Within GGA-PBEsol, a neutral Ni-on-Zn antisite (next to 5 Cu and 3 Ni) in NiCu2Zn3 (P-3m1) (36-atom cell) is found to have an electronic density of states near the Fermi level (within about 0.4 eV) of 0.385 states/eV per atom.
A neutral Ni self-interstitial (Ni_i) in Ni1 Si1 Sr1 (P4/nmm, no. 129) (24-atom host supercell) was studied in rMS-RPBEl, where its electronic density of states near the Fermi level (within about 0.4 eV) equals 0.613 states/eV per atom.
Within HISS, Al6 As5 P1 (C2, no. 5) is found to have a calculated band gap of 2.33 eV.
a magnesium tin nitride(100) slab (Pna2_1, no. 33) (14.8-Å-thick slab) was studied in HSE, where its ⟨d_NN⟩ equals 2.024 Å, its vertical distance between the film's topmost and bottommost nuclei equals 12.81 Å and its shortest interatomic distance equals 1.957 Å.
Within GGA-PBEsol, Al2 Np1 Pd5 (Fmmm, no. 69) is found to have an electronic density of states near the Fermi level (within about 0.4 eV) of 1.048 states/eV per atom and a maximum local spin moment of 3.312 μ_B.
Within LDA, ordered Sc0.25In0.25Ga0.25Al0.25N (Pm, no. 6) is found to have a heat of formation of -1.12 eV atom⁻¹.
Within GGA-PBEsol, a Ba2 Bi2 In2 P1(010) slab (C2/m, no. 12) (6.5-Å-thick slab) is found to have an E_vac − E_F of 3.73 eV.
Within HSE, Tl substituting for Al in Zr2AgAl (P4/mmm) (1 in 8) is found to have an electronic density of states near the Fermi level (within about 0.4 eV) of 0.636 states/eV per atom.
A neutral Mn vacancy (VMn) in Ge1 Mn3 Nb2 (R-3m, no. 166) (24 atoms per supercell, pure elements as reference) was studied in revTPSS (remark: doubtful: it includes the strain energy of another functional's geometry), where its ΔE_f equals 2.83 eV.
A neutral As vacancy (VAs) (site 7 of 7) in ordered Ga0.5Al0.5As0.875Sb0.125 (Cm, no. 8) (32 atoms per supercell, pure elements as reference) was studied in r²SCAN, where its ΔE_f equals 3.97 eV.
Within r²SCAN, C replacing B (CB) in CrB-type manganese monoboride (C doping level: 25%) is found to have an electronic density of states near the Fermi level (within about 0.4 eV) of 0.392 states/eV per atom, a spin polarization near the Fermi level of 4.88 %, a net μ_spin per cell of 8.133 μ_B and a maximum local spin moment of 2.185 μ_B.
Ag1 Al1 Co6 Cu6 (Pm, no. 6) was studied in EAM (force field), where its polycrystalline transverse sound velocity equals 2.070 km s⁻¹ and its θ_D from the mean sound velocity equals 300.4 K.
The (100) surface of SrInP (Pnma) (14.8 Å film) was studied in GGA-PBEsol, where its E_vac − E_F equals 4.00 eV.
Ba1 Ge2 Mg2 (I4/mmm, no. 139) was studied in HSE, where its electronic density of states near the Fermi level (within about 0.2 eV) equals 0.174 states/eV per atom.
C substituting for N (site 1 of 3) in InGa6N7 (R3) (1 in 14) was studied in HSE, where its calculated widest band gap in the vicinity of the Fermi level equals 1.315 eV, its net μ_spin per cell equals 1 μ_B and its maximum local spin moment equals 0.285 μ_B.
Within MACE-MPA-0 (machine-learned potential), a neutral C vacancy (VC) in ordered Nb2In0.5Ga0.5C (P-6m2, no. 187) (32 atoms per supercell, pure elements as reference) is found to have a ΔE_f of 2.43 eV.
Within r2SCAN-L, an Ag3 Ga1 Mg1 Zn1(100) slab (P2_1/m, no. 11) (22.2-Å-thick slab) is found to have an electronic density of states near the Fermi level (within about 0.2 eV) of 0.303 states/eV per atom.
Ga replacing Au (GaAu) in Au2 Mg2 Y1 (I4/mmm, no. 139) (1 out of 10) was studied in SevenNet-l3i5 (machine-learned potential), where its substitutional energy equals 0.66 eV.
Cs2 H5 N1 (Cm, no. 8) was studied in HSE, where its cell volume per atom equals 21.4 Å^3/atom.
Within HSE, Zr2Zn3 (Fdd2) is found to have an electronic density of states near the Fermi level (within about 0.2 eV) of 0.667 states/eV per atom.
Within HSE, a (100) film of Sc4SiPS2 (about 10 Å thick, with In for the outermost Sc) is found to have a calculated band gap of 0.00 eV.
Within r2SCAN+SOC, a neutral Mo vacancy in MoPt6Pd (P4/mmm) (32-atom cell, from the pure elements) (remark: doubtful: it includes the strain energy of another functional's geometry) is found to have a ΔE_f of 1.53 eV.
Within r²SCAN, a neutral Mo vacancy in Nb3W3Mo2 (R-3m) (32-atom cell, from the pure elements) is found to have a ΔE_f of 4.14 eV.
Within PBEsol+DMFT, Cu replacing Mn (CuMn) in Mn1 Rb2 Se2 (Ibam, no. 72) (1 out of 6) (remark: not the ground state) is found to have a maximum dynamically screened moment of a d shell in the paramagnetic state of 4.779 μ_B and a maximum equal-time d-shell moment of 4.802 μ_B.
Within GGA-PBEsol, a neutral Zn vacancy in Zn2Ga3AlO8 (R-3m) (28-atom cell) is found to have a calculated widest band gap in the vicinity of the Fermi level of 2.714 eV and a calculated energy gap between occupied and unoccupied states of 0.000 eV.
Ag2 Ga1 Zn8 (C2/m, no. 12) was studied in r²SCAN, where its cell volume per atom equals 15.2 Å^3/atom.
orthorhombic dibarium silicate was studied in HISS, where its calculated widest band gap in the vicinity of the Fermi level equals 7.229 eV and its calculated energy gap between occupied and unoccupied states equals 7.229 eV.
Co8Pd (I4/mmm) was studied in LDA, where its electronic density of states near the Fermi level (within about 0.4 eV) equals 1.227 states/eV per atom, its spin polarization near the Fermi level equals -48.92 % and its maximum local spin moment equals 1.640 μ_B.
Within r2SCAN+SOC, an Al1 Pt6 Y2(001) slab (C2/m, no. 12) (12.0-Å-thick slab) (remark: doubtful: it includes the strain energy of another functional's geometry) is found to have a surface energy σ of 0.96 J/m^2.
an Ag5 Au1 Y6(001) slab (P2/m, no. 10) (15.2-Å-thick slab) was studied in r²SCAN, where its ⟨d_NN⟩ equals 3.019 Å, its vertical distance between the film's topmost and bottommost nuclei equals 12.84 Å and its shortest interatomic distance equals 2.986 Å.
Within r²SCAN, Sb replacing Sn (SbSn) in Ag3 In4 Sn1 (P3m1, no. 156) (1 out of 4) (remark: doubtful: the cells may differ in a second way, such as a distortion that only some of them made, so their differences needn't come from the stated change) is found to have an electronic density of states near the Fermi level (within about 0.4 eV) of 0.362 states/eV per atom.
A neutral Zr vacancy (VZr) in Au1 C1 Zr2 (P6_3/mmc, no. 194) (32 atoms per supercell, pure elements as reference) was studied in OFR2 (remark: doubtful: it includes the strain energy of another functional's geometry), where its ΔE_f equals 4.34 eV.